We ran r2SCAN with hybrid band edges on BaO in contact with SiGe₃ (remark: a learned potential made the glass; this method failed its lab check) and found that its electron barrier is 1.579 eV. We ran r2SCAN + SOC on Ti6CrSn2 (P-62m) and found that its orbital moments (spins along [210], Cr) is -0.013 μB and its orbital moments (spins along b, Cr) is -0.013 μB. We ran DFT (r2SCAN) on GaIrSr (P4/nmm) and found that its quadrupole coupling size (Ir) is 505 MHz and its highest NQR line (Ir) is 253 MHz. When Co₄Cu₃MgO₁₂ (Im-3) is calculated with hybrid DFT (HSE06), the sizes of the largest moments within atomic spheres (Co) is 1.05 μB. We ran r2SCAN with HSE06 band edges on S on F's site in AlF3 (Cmcm) (site 16h at 0.18 0.11 0.53) (remark: further charges may be stable) and found that its transition level above valence band (+3/+2) is 1.23 eV. We ran GW (G0W0 from r2SCAN) on Al₂Cu₂SSe₃ (C2) and found that its calculated least direct gap is 2.64 eV, its calculated band gap with spin-orbit coupling is 2.63 eV and its calculated least direct gap with spin-orbit coupling is 2.63 eV. We ran DFT (r2SCAN) on Ag₂BaS₄V (I222) and found that its rms displacement at 298 K (Ag, a) is 0.168 Å, its rms displacement at 298 K (Ag, b) is 0.179 Å, its rms displacement at 298 K (Ag, c) is 0.193 Å, its rms displacement at 298 K (Ba, a) is 0.136 Å, its rms displacement at 298 K (Ba, b) is 0.127 Å and its rms displacement at 298 K (Ba, c) is 0.114 Å. When an Al atom occupying a Ti lattice site in N₂O₃Ti₃ (Cm) (2a site (0, 0, 0), in equilibrium with the host's decomposition products) is calculated with r2SCAN with HSE06 band edges (remark: further charges may be stable), the formation energy with Fermi level in mid gap is 1.48 eV. We ran DFT (r2SCAN) on Br₂Cl₄IrRb₂ (I4/mmm) and found that its Curie temperature is 102 K, its mean field temperature is 141 K, its Curie Weiss temperature is 141 K, its spin wave stiffness is 424 meV Å² and its exchange stiffness is 0.69 pJ/m. When Cs₂F₁₂RbV₃ (P-1) is calculated with r2SCAN + SOC, the magnetic anisotropy constant is 0.15 MJ/m³, the magnetic anisotropy energy is 0.093 meV per magnetic atom, the magnetic anisotropy field is 1.6 T, the magnetic hardness parameter is 1.89 and the bound on the energy product is 10 kJ/m³. When shandite-type In₂Ni₃Se₂ is calculated with DFT (r2SCAN), the lowest plasmon is 15.05 eV and the width of hyperbolic range is 0.00 eV. When Fe₃Mn (P4/mmm) is calculated with r2SCAN + SOC, the orbital moments (spins along c, Mn) is 0.002 μB and the orbital moments (spins along a, Mn) is 0.005 μB. We ran r2SCAN+U+rVV10 on Cl₆CoFr₂ (Fm-3m) and found that its field gradient Vzz (Fr) is 1.16 ×10²¹ V/m², its field gradient's asymmetry (Fr) is 0.00, its field gradient Vzz (Co) is 12.6 ×10²¹ V/m², its field gradient's asymmetry (Co) is 0.00, its quadrupole coupling size (Co) is 128 MHz and its highest NQR line (Co) is 27.3 MHz. When HgIBr (Cmc21) is calculated with r2SCAN+rVV10, the field gradient Vzz (Hg) is -47.7 ×10²¹ V/m², the field gradient's asymmetry (Hg) is 0.04, the quadrupole coupling size (Hg) is 446 MHz and the highest NQR line (Hg) is 223 MHz. We ran r2SCAN with HSE06 band edges on Sn on In's site in In2O3 (Pbcn) (in the growth that favours it most) (remark: further charges may be stable; Its formation energy is below zero at every Fermi level, so either the crystal takes up this defect in bulk, or a competing phase that would limit it isn't listed) and found that its formation energy with Fermi level in mid gap is -1.74 eV. When As₂Co₂Eu (I4/mmm) is calculated with r2SCAN+U, the Curie Weiss temperature is 30 K. We ran HSE06 + SOC on positive charge carriers (holes) in α-Mg₂O₇V₂ (remark: The holes are so heavy that they may hop rather than move in bands, which the calculation assumes) and found that its highest power factor over relaxation time (300 K) is 8.3 ×10¹⁰ W/(m K² s), its highest power factor over relaxation time (600 K) is 11 ×10¹⁰ W/(m K² s) and its highest power factor over relaxation time (900 K) is 12 ×10¹⁰ W/(m K² s). We ran r2SCAN + SOC on holes in ScRhSi2 (Pnma) (remark: The undoped crystal's own electrons and holes change the coefficient by 10 μV/K or more up to 10²¹ per cm³ at 300 K, up to 10²¹ at 600 K and up to 10²¹ at 900 K, and the second set's often at heavier doping and lower temperature too. Those values hang on the overlap, and on giving electrons and holes the same relaxation time. HSE06 gives these bands no gap) and found that its Seebeck coefficient at 600 K (doping 1e+21 per cm³) is 5 μV/K. We ran r2SCAN with HSE06 band edges on an Al atom occupying a Ga lattice site in Rh2O3(II)-type Ga₂O₃ (under the most favorable growth conditions for the defect) and found that its formation energy with Fermi level at valence band top (charge +1) is -0.59 eV and its formation energy with Fermi level at valence band top (charge 0) is 0.41 eV. We ran r2SCAN with HSE06 band edges on a W atom occupying a Ta lattice site in BaF₇Ta (Pa-3) and found that its emission width at 300 K (hole capture at charge 0) is 0.75 eV. When the 189Os Mössbauer spectrum of O₁₀Os₂Sr₃ (C2/m) is calculated with DFT (r2SCAN), the quadrupole coupling (Os) is 12.89 mm/s, the field gradient Vzz (Os) is 18.1 ×10²¹ V/m² and the field gradient's asymmetry (Os) is 0.68. We ran r2SCAN+rVV10 on CH₆Cl₅Hg₂N₃ (C222₁) and found that its field gradient Vzz (Hg) is -47.8 ×10²¹ V/m², its field gradient's asymmetry (Hg) is 0.22, its quadrupole coupling size (Hg) is 448 MHz, its highest NQR line (Hg) is 226 MHz and its field gradient Vzz (C) is 2.98 ×10²¹ V/m². We ran r2SCAN + SOC on FePd₄Pt₃ (Pmmn) and found that its orbital moments (spins along c, Fe) is 0.070 μB and its orbital moments (spins along a, Fe) is 0.066 μB. We ran HSE06 + SOC on CuS₃ScSr (Cmcm) and found that its undoped Seebeck coefficient (900 K) is -186 μV/K. We ran hybrid DFT (HSE06) on Ca on La's site next to Hf on Al's site in rhombohedral LaAlO3 (R-3c) (remark: shallow levels aren't counted) and found that its highest stable charge is 1 e and its lowest stable charge is 0 e. When CScY (P3m1) is calculated with r2SCAN+rVV10, the net moment is 0.00 μB/atom. When Br₈Hg₂Ir (C2/m) is calculated with r2SCAN+rVV10, the calculated band gap with spin-orbit coupling is 0.26 eV. We ran r2SCAN + SOC on holes in GeAs4Te7 (P-3m1) (remark: The undoped crystal's own electrons and holes change the coefficient by 10 μV/K or more up to 10¹⁸ per cm³ at 300 K, up to 10¹⁹ at 600 K and up to 10²⁰ at 900 K, and the second set's often at heavier doping and lower temperature too. Those values, of which some even have their sign reversed, hang on the gap, and on giving electrons and holes the same relaxation time. r2SCAN usually makes a gap too narrow) and found that its Seebeck coefficient at 900 K (doping 1e+18 per cm³) is -2 μV/K and its Seebeck coefficient at 900 K (doping 1e+19 per cm³) is 24 μV/K. When AgLa₅ (Cm) is calculated with DFT (r2SCAN), the field gradient Vzz (Ag) is -5.23 ×10²¹ V/m² and the field gradient's asymmetry (Ag) is 0.10. We ran r2SCAN + SOC on AsBi₃S₆ (P2₁/m) (remark: The undoped crystal's own electrons and holes change the coefficient by 10 μV/K or more up to 10¹⁸ per cm³ at 600 K and up to 10²⁰ at 900 K, and the second set's often at heavier doping and lower temperature too. Those values, of which some even have their sign reversed, hang on the gap, and on giving electrons and holes the same relaxation time. r2SCAN usually makes a gap too narrow. HSE06 gives these bands a gap of 0.95 eV) and found that its undoped Seebeck coefficient (best conducting, 300 K) is -806 μV/K and its undoped Seebeck coefficient (second, 300 K) is -405 μV/K. When a Nb₃Ga₂ contact on AlGaAs₂(001) is calculated with DFT (r2SCAN), the interface energy is 1.25 J/m². When CuFe₂Pd₆ (Fmmm) is calculated with r2SCAN + SOC, the magnetic anisotropy constant is 0.0065 MJ/m³ and the magnetic anisotropy energy is 0.0026 meV per magnetic atom.